DFT results

r2SCAN meta-GGA run on trigonal SrLaZn2Si2 (strontium lanthanum zinc silicide) in P-3m1, (11-20) slab, thickness t = 8.4 Å finished: calculated VBM–CBM gap = 0.00 eV
GGA-PBEsol run on trigonal Sr2NiCu3Si2 (strontium nickel copper silicide) in P3m1, (11-20) slab, thickness t = 6.1 Å finished: calculated VBM–CBM gap = 0.00 eV
HSE06 hybrid DFT run on (100)-oriented monoclinic Sc3AsTe surface in P21/m, thickness t = 19.2 Å finished: calculated VBM–CBM gap = 0.00 eV
BEEF-vdW run on Ta4NbC5, (001) film, about 9 Å thick, with Hf for the outermost Ta finished: calculated VBM–CBM gap = 0.00 eV
DFT-LDA run on Y2CuTe in Cmcm, (110) surface, 7.9 Å film finished: calculated VBM–CBM gap = 0.00 eV
HISS run on (311)-oriented cubic intermetallic Mg3Ga surface in Pm-3m, thickness t = 11.7 Å finished: calculated VBM–CBM gap = 0.00 eV
HSE06 hybrid DFT run on cubic Rb2PtH6 (rubidium platinum hydride) in Fm-3m, (110) slab, thickness t = 11.9 Å finished: calculated VBM–CBM gap = 5.02 eV
HISS run on monoclinic RbBeI3 (rubidium beryllium iodide) in C2/m finished: calculated VBM–CBM gap = 5.31 eV
GGA-PBEsol run on (100)-oriented orthorhombic intermetallic Au2InSn surface in Pmmn, thickness t = 6.4 Å finished: calculated VBM–CBM gap = 0.00 eV
DD-RSH-CAM run on monoclinic AuCaSrO2Cl in P2/m finished: calculated VBM–CBM gap = 5.30 eV
DFT-LDA run on hexagonal Ni2AsSe2 in P63/mmc, sheet, thickness 1 layer finished: calculated VBM–CBM gap = 0.00 eV
DFT-LDA run on Mn3Co in P63/mmc, (0001) surface, 7.8 Å film finished: calculated VBM–CBM gap = 0.00 eV
HSE06 hybrid DFT run on monoclinic intermetallic Ag7In3 in C2/m finished: calculated VBM–CBM gap = 0.00 eV
HISS+SOC run on monoclinic SrBa2B2O6 in C2/m finished: calculated VBM–CBM gap = 6.09 eV
WC run on monoclinic intermetallic TaNb2Mo2W in C2/m finished: calculated VBM–CBM gap = 0.00 eV
HSE06 hybrid DFT run on KGdTe2 in R-3m finished: calculated VBM–CBM gap = 1.63 eV